formula  symmetry  case  method  result
rhombohedral chromium(III) chloride  -  2D sheet, 1 ML  r²SCAN  magnetic moment per atom 0.75 Bohr magnetons per atom
Hf2CSn(11-20) surface  R3m  8.2 Å thick film  HSEsol  N(E) within ~0.2 eV of E_F 0.352 states/eV per atom